DFT results

We ran LDA on ScAuCu (Cmcm) (at the lattice parameters of ScNiCu) and found that its theoretical band gap is 0.0 eV.
When GaPSiSe (P3m1) is calculated with LDA (VWN), the theoretical band gap is 0.5 eV.
As measured, Gd2O3 (Ia-3) has a band gap of 5.2 eV. We ran TASK on hexagonal Gd2O3 (P-3m1) and found that its theoretical band gap is 5.0 eV.
When TlScCdF6 (P312) is calculated with HSE06, the theoretical band gap is 5.9 eV.
When KLi2VO4 (I-42m) is calculated with HSE06, the theoretical band gap is 5.6 eV.
We ran PBEsol on Ti2PtAu (Cmmm) and found that its theoretical band gap is 0.0 eV.
We ran r2SCANh on SnGeO4 (I-4m2) (-2.4% biaxial strain in the (001) plane) and found that its theoretical band gap is 3.0 eV.
We ran r2SCAN+rVV10 on YMn2SnSi (Cmcm) and found that its theoretical band gap is 0.0 eV.
When Ta2W2Mo (I4mm) is calculated with optB88-vdW, the theoretical band gap is 0.0 eV.
When SrPdCl4 (I4/mcm) is calculated with HSEsol, the theoretical band gap is 2.5 eV.
When Al5P2Sb3 (I-4m2) is calculated with HSEsol, the theoretical band gap is 1.3 eV.
We ran LAK on Ba3Mg2Cu2As4 (P-3m1) and found that its theoretical band gap is 0.6 eV.
Experimentally, Li2ZnSiS4 (orthorhombic) has a band gap of 3.9 eV. We ran WC on Li2ZnSiS4 (I-42m) and found that its theoretical band gap is 2.6 eV.
When Ge2STe3 (Cm) (+1.6% biaxial strain in the (001) plane, other dimensions held) is calculated with HSE06+D3(BJ) (remark: doubtful: a control may not isolate what it is meant to, or may not be quite as described), the theoretical band gap is 0.5 eV.
We ran PBEsol on Ag2Al3 (I4/mmm) (on the lattice of Ru2Al3) and found that its theoretical band gap is 0.0 eV.
We ran HSE06 on KSc2BiO6 (R3) (P = 8 GPa) and found that its theoretical band gap is 2.9 eV.
We ran HSE06 on Ag3Pd (Pm-3m) (at the lattice parameters of Ag3Cu) and found that its theoretical band gap is 0.0 eV.
As measured, Si0.5Ge0.5 (alloy, amorphous) has an optical gap of 1.45 eV (film, hydrogenated a-Si,Ge:H, about 50 at.% Ge, glow discharge, Tauc plot). We ran HSE06 on SiGe (Fmmm) (P = 1 GPa) and found that its theoretical band gap is 0.5 eV.
We ran r2SCAN on NaBiHf2O6 (Imm2) and found that its theoretical band gap is 3.5 eV.
We ran PBEsol on Sc3CoPt2 (P4/mmm) and found that its theoretical band gap is 0.0 eV.
When WC-type ZrTe is calculated with rSCAN, the theoretical band gap is 0.0 eV.
When Al3PSb2 (P3m1) (at 1.5 GPa) is calculated with r2SCAN0, the theoretical band gap is 2.0 eV.
When InGaS2 (P21/m) is calculated with r2SCANh, the theoretical band gap is 1.7 eV.
In the lab, CdSe (hexagonal, P63mc) at ambient pressure shows a band gap of 1.74 eV. We ran r2SCAN+D4 on wurtzite CdSe (P = 8 GPa) and found that its theoretical band gap is 1.4 eV.
We ran HSE06 on K2BrI (R-3m) and found that its theoretical band gap is 4.8 eV.
We ran HSE06 on SnSiO4 (I-4) (+4.5% equibiaxial strain in (001), other strain components zero) and found that its theoretical band gap is 5.2 eV.
When Mg2Cd2SeTe3 (Fmm2) is calculated with MVS, the theoretical band gap is 2.8 eV.
We ran HSE06 on Cs2SiCl5Br (I4mm) and found that its theoretical band gap is 4.1 eV.
We ran SCAN on Hf2TiAl (P4/mmm) and found that its theoretical band gap is 0.0 eV.
When ZrTa2NbSi2 (Cm) is calculated with HSE06, the theoretical band gap is 0.0 eV.
When MgScTi (P3m1) is calculated with r2SCAN, the theoretical band gap is 0.0 eV.
We ran HSE06 on Ga4Al3N7 (R3m) (on the lattice of Sc4Al3N7) and found that its theoretical band gap is 2.2 eV.